DFT results

| Compound | Symmetry | Method | Result |
|---|---|---|---|
| monoclinic K₃Tb₂SbTe₆ | C2/m | r²SCAN+rVV10 | hole mass (at 2° from a) 0.84 m_e; hole mass (along b) 0.93 m_e; hole mass (at 2° from the normal to the ab plane) 11 m_e |
| hexagonal TaMoSi | P-62m | DFT (r2SCAN) | absorption of a small sphere in water (400 to 700 nm) 8.0 μm²/μm³; absorption of a small sphere in water (700 to 1350 nm) 3.0 μm²/μm³ |